DFT results

At the SevenNet-l3i5 (machine-learned potential) level, Sc5Ag4In in P4/mmm (+1.5% biaxial strain in the (001) plane) shows an average volume per atom of 21.1 A^3/atom.
According to PBEsol, In2CoNiSn2 in R3m has an average volume per atom of 19.1 A^3/atom.
At the WC level, Na5CuN2 in I4/mmm (+1% uniaxial strain along [001]) shows an average volume per atom of 23.2 A^3/atom.
At the r2SCAN level, Au₇Cu₂In₂ in Immm, No. 71 (-1.5% biaxial strain parallel to (001)) shows an average volume per atom of 17.7 A^3/atom.
At the PET-OMAD-S (machine-learned potential) level, BaTl₂O₄ in Cmcm, No. 63 ([001] axis strained uniaxially by +1%) shows an average volume per atom of 15.6 A^3/atom.
At the MEAM (force field) level, Pt₃Cu₂ in R3̄m, No. 166 (at 5 GPa) shows an average volume per atom of 13.8 A^3/atom.
According to r2SCAN, WRu in Imma, No. 74 has an average volume per atom of 15.1 A^3/atom.
According to r2SCAN, tantalum phosphide in I4₁md, No. 109 ([001] axis strained uniaxially by -1%) has an average volume per atom of 15.7 A^3/atom.
According to SG4, NiCo₂Ge₂ in P4/mbm, No. 127 (at 20 GPa) has an average volume per atom of 10.9 A^3/atom.
According to PBEsol, Mg₂CdZnS₄ in P1, No. 1 (remark: doubtful: it relaxed to a cell whose proportions differ from the given one's by over 8%) has an average volume per atom of 22.1 A^3/atom.
At the r2SCAN level, AgAuNiSb in P3m1, No. 156 shows an average volume per atom of 18.4 A^3/atom.
At the HSE12 level, Zr₂ZnAl in Pmmm, No. 47 shows an average volume per atom of 18.9 A^3/atom.